Calculated properties

With DFT-r2SCAN, we obtain for an O atom (bonded to 4 In; 3.89 Å from the defect) at interstitial H (charge +1; as a hydroxyl; nearest metals Zn at 2.3 Å, Zn at 2.4 Å, In at 2.7 Å, Zn at 2.9 Å and Zn at 3.2 Å) in amorphous In-Zn oxide (In:Zn = 1:3) (remark: such values missed their lab check; a learned potential made the glass; includes a lasting rearrangement of the glass) a quadrupole coupling C_Q of ¹⁷O of 2.26 MHz and a field-gradient asymmetry η of 0.59. Calculations on the aqueous cleavage of the Si-Ge bond of Si(OH)-Ge at a corner of a ten-atom cage cut from silicon and capped with H, as on a (111) face, with Si elsewhere (a cluster model of SiGe) by HF2⁻ (3 additional explicit waters, etchant concentration 1 mol/L, associative mechanism, alternative to the lowest-energy path located) with LC-ωPBE-D3(BJ)/SMD//B3LYP-D4 (remark: this method missed its lab check; ωB97M-V's barriers for Ge and SiGe are far above those from measured etch rates) yield a Gibbs energy barrier at 25 °C (largest rise from the reactants or any minimum reached first) of 91.8 kJ/mol. With HSE06 on r²SCAN geometries, we obtain for an O atom (bonded to 3 Ga; 2.77 Å from the defect) at an O vacancy holding one H (charge -1; as H on metal; the missing O was bonded to 2 Ga and 2 Zn; nearest metals Ga at 1.6 Å, Zn at 1.7 Å, Zn at 2.0 Å, Ga at 2.5 Å and Zn at 3.4 Å) in a-InGaZnO$_{4}$ cooled at a rate of 3 × 10¹² K/s (remark: such values missed their lab check; a learned potential made the glass; it may ionize in a larger cell; metals trap two of the electrons, and in HSE06 such forms are almost never as stable as charge +1) a quadrupole coupling C_Q of ¹⁷O of 6.41 MHz. Calculations on gaseous Rh(allyl)(CO) (name: (allyl)(carbonyl)rhodium) with G0W0@ωB97X-D3(BJ)//ωB97X-D3(BJ) (remark: not checked against measurements) yield a binding energy of occupied level 1 (counted from the highest, with levels of like energy grouped) of 7.4 eV, a binding energy of occupied level 2 (counted from the highest, with levels of like energy grouped) of 8.0 eV, a binding energy of occupied level 3 (counted from the highest, with levels of like energy grouped) of 8.4 eV, a binding energy of occupied level 4 (counted from the highest, with levels of like energy grouped) of 8.7 eV, a binding energy of occupied level 5 (counted from the highest, with levels of like energy grouped) of 9.9 eV and a binding energy of occupied level 6 (counted from the highest, with levels of like energy grouped) of 11.5 eV.